Simulation summary

AM05 gives neutral V_In in Ba2LuInSe5 (P21) (36-site supercell) a net spin moment of the cell of 1 μB and a largest spin moment on one atom of 0.444 μB.
TASK gives Al_Ge in Cs2GeF2Cl4 (I4/mmm) (site fraction 1/4) (remark: doubtful) a net spin moment of the cell of 0.272 μB and a largest spin moment on one atom of 0.067 μB.
HSE12 gives Se_S in thiospinel Lu2FeS4 (site fraction 1/16) a net spin moment of the cell of 16 μB and a largest spin moment on one atom of 3.565 μB.
PBEsol predicts that Fe_Ti in ordered inverse spinel Zn2TiO4 (site fraction 1/4) has a net spin moment of the cell of 2 μB and a largest spin moment on one atom of 1.726 μB.
PBEsol gives As_S (site 1 of 3) in wurtz-stannite Cu2CdSiS4 (site fraction 1/16) (remark: doubtful: the moment doesn't fit the electron count, so bands are partly filled on this k-mesh) a net spin moment of the cell of 0.777 μB and a largest spin moment on one atom of 0.115 μB.
r2SCAN predicts that O_Br in RbAgH2Br4 (I222) (site fraction 1/16) has a net spin moment of the cell of 1 μB and a largest spin moment on one atom of 0.316 μB.
r2SCAN+D3(BJ) gives Cs_Ba in Ba3GeO5 (P-43m) (site fraction 1/12) a net spin moment of the cell of 1 μB and a largest spin moment on one atom of 0.477 μB.
r2SCAN+rVV10 gives Hf_Ni in spinel Ni2GeO4 (site fraction 1/8) (remark: doubtful: the moment doesn't fit the electron count, so bands are partly filled on this k-mesh) a net spin moment of the cell of 12.29 μB and a largest spin moment on one atom of 1.641 μB.
r2SCAN+D3(BJ) predicts that Rh_Ag in chalcopyrite AgInTe2 (site fraction 1/10) has a net spin moment of the cell of 2 μB and a largest spin moment on one atom of 1.091 μB.
PBEsol predicts that neutral Cl_i in CsPbBiCl6 (P312) (27-site supercell) has a net spin moment of the cell of 1 μB and a largest spin moment on one atom of 0.181 μB.
PBEsol predicts that neutral S_Ag in YAgS2 (P3m1) (36-site supercell) (remark: doubtful: the moment doesn't fit the electron count, so bands are partly filled on this k-mesh) has a net spin moment of the cell of 0.616 μB and a largest spin moment on one atom of 0.071 μB.
HLE16 predicts that O_F in K5H4F (Immm) (site fraction 1/5) has a net spin moment of the cell of 0.992 μB and a largest spin moment on one atom of 0.822 μB.
r2SCAN+rVV10 gives In_Sn (site 1 of 2) in CdSnO2 (P21/m) (site fraction 1/8) a net spin moment of the cell of 1 μB and a largest spin moment on one atom of 0.069 μB.
r2SCAN gives Sb_Ni in 2H-BaNiO3 (P63/mmc) (site fraction 1/12) a net spin moment of the cell of 1 μB and a largest spin moment on one atom of 0.480 μB.
AM05 predicts that Ge_B in RbZn2BO3Cl2 (R32) (site fraction 1/4) has a net spin moment of the cell of 1 μB and a largest spin moment on one atom of 0.288 μB.
LDA gives Ti3Sn12S15P2Se13 (Cm) (distant pair) (remark: doubtful) a net spin moment of the cell of 0.067 μB.